Simulation summary

Q: What does HSE06 on r²SCAN geometries give for an O atom (bonded to 3 Ga; 3.10 Å from the defect) at an O vacancy (charge +2; the missing O was bonded to 1 In and 2 Ga; nearest metals Ga at 2.1 Å, In at 2.3 Å, Ga at 2.8 Å, In at 3.4 Å and Ga at 3.4 Å) in amorphous In-Ga oxide (In:Ga = 3:1) (remark: such values missed their lab check; a learned potential made the glass; includes a lasting rearrangement of the glass)?
A: The NQCC C_Q for ¹⁷O is 3.29 MHz.

Task: estimate the DFT (r2SCAN) result for an O atom (bonded to 3 In; 3.22 Å from the defect) at an O vacancy (charge 0; the missing O was bonded to 3 In and 1 Ga; nearest metals In at 1.5 Å, Ga at 1.8 Å, In at 2.6 Å, In at 2.7 Å and Ga at 3.2 Å) in low-density a-InGaZnO₄ (ρ = 5.53 g/cm³) (remark: such values missed their lab check; a learned potential made the glass; includes a lasting rearrangement of the glass).
Answer: NQCC C_Q for ¹⁷O 2.90 MHz and asymmetry parameter of the nuclear quadrupole interaction 0.66

Task: estimate the LAK on r²SCAN geometries result for an O atom (bonded to 1 In, 1 Ga and 2 Zn at 1.91 to 2.12 Å) in amorphous indium gallium zinc oxide with an atomic ratio of In:Ga:Zn = 1:1:2 (defect-free quenched configuration #3) (remark: such values missed their lab check; a learned potential made the glass).
Answer: NQCC C_Q for ¹⁷O 2.11 MHz

Task: estimate the HSE06 on r²SCAN geometries result for an O atom (bonded to 3 In and 1 Zn at 2.06 to 2.23 Å) in amorphous indium gallium zinc oxide with an atomic ratio of In:Ga:Zn = 5:1:6 (defect-free quenched configuration #1) (remark: such values missed their lab check; a learned potential made the glass).
Answer: NQCC C_Q for ¹⁷O 2.52 MHz